PBEsol on HSE06 geometries predicts that the F–F complex (F_O–F_O) in monoclinic zirconia in P21/c, #14 (charge +1, spin 1/2, on the O site with 3 Zr at a mean 2.09 Å and the O site with 3 Zr at a mean 2.09 Å, about C1 symmetry, nucleus: F with 3 Zr at 2.20 to 2.29 Å and 1 O at 2.49 Å, part of the defect, 2.21 Å from the atom with the most spin) (remark: in a test radical the isotropic part was over 25% off the all-electron value) has an isotropic ¹⁹F hyperfine coupling a of -3.56 MHz and an axial ¹⁹F hyperfine coupling b (A∥ = a + 2b) of 7.69 MHz.